Calculated properties

C8H18N8O4S2 (space group P21/c)
functional: r2SCAN+rVV10
effective hole mass along the crystallographic c axis: 2.1 m0
effective mass of holes in the b direction: 11 m0

CdNa4TeO6 (space group C2)
functional: r2SCAN meta-GGA
effective mass of holes in the b direction: 9.3 m0
m*_h (2° off [101]): 9.5 m0
m*_h (2° off [10−1]): 13 m0

GaCsO2 (space group Pbca)
functional: r2SCAN meta-GGA
effective mass of holes in the b direction: 5.1 m0
effective hole mass along the crystallographic c axis: 8.8 m0
m_h* along a: 18 m0

MoAg3Cl7 (space group Cm)
functional: r2SCAN+U+rVV10
effective mass of holes in the b direction: 2.3 m0
valence-band hole effective mass at an angle of 16° to a: 9.2 m0
effective mass of holes at 16° to the ab-plane normal: 12 m0

NaLiCaBr4 (space group Imma)
functional: r2SCAN+rVV10
m_h* along a: 0.72 m0
effective hole mass along the crystallographic c axis: 4.2 m0
effective mass of holes in the b direction: 28 m0

CaNaF3 (space group Pnma)
functional: r2SCAN meta-GGA
effective mass of holes in the b direction: 4.3 m0
effective hole mass along the crystallographic c axis: 18 m0
m_h* along a: 23 m0

MoTiCa2O6 (space group P21/c)
functional: r2SCAN+U
m*_h (6° off [10−1]): 4.7 m0
effective mass of holes in the b direction: 5.0 m0
hole effective mass at 26° from the a* axis: 9.1 m0

SmLi2SbS4 (space group P2/m)
functional: r2SCAN meta-GGA
effective hole mass along a direction tilted 15° from the c axis: 0.18 m0
hole effective mass at 15° from the a* axis: 0.64 m0
effective mass of holes in the b direction: 1.0 m0